DFT results

Zn3Ag (Cmmm) was studied in DFT-HSE06, where its density of states N(E) averaged over approximately EF ± 0.2 eV equals 0.203 states/eV per atom and its mean Fermi speed equals 12.57 10⁵ m/s.
Within DFT-r2SCAN, Sr2CaRuSe6 (I4/m) is found to have a theoretical density of 5.046 g/cm3, a ⟨dNN⟩ of 2.686 Å, a cell parameter a of 6.701 Å, a unit-cell edge length c of 11.59 Å and an average distance from the Se site to the atoms in its nearest-neighbour shell of 2.549 Å.
rutile MgF2 (P42/mnm, tetragonal) (starting from orthorhombic Pnnm) was studied in r2SCANh, where its calculated smallest valence-to-conduction band gap at the same k-point equals 9.191 eV. Measurements on it find a band gap of 12.2 eV.
Within WC, BeS (P42/mnm, tetragonal) is found to have a heat of formation of -1.1 eV per atom. When BeS (zincblende, F-43m) is measured, the formation enthalpy is -56 kcal/mol, or -1.21 eV/atom (298.15 K, solution calorimetry).
Mg2CdN2 (C2/m, monoclinic) was studied in DFT-PBEsol, where its V/N equals 14 A^3/atom.
BaSrCrTaO6 (F-43m, cubic) (2 GPa) was studied in AM05 (remark: not the ground state), where its maximum atom-resolved spin moment equals 2.570 Bohr magnetons.
Zr6PdSi2 (P-62m, hexagonal) was studied in rev-vdW-DF2, where its V/N equals 20 A^3/atom.
Within SevenNet-l3i5 (machine-learned potential), Rb2AuCl (R-3m, rhombohedral) is found to have a lowest Γ-point phonon frequency excluding acoustic modes (imaginary reported as negative) of 44.02 1/cm.